Simulation summary

La2ScIn2 [P4/mbm, no. 127] / DFT (r2SCAN) / ΔEf: -0.5 eV atom⁻¹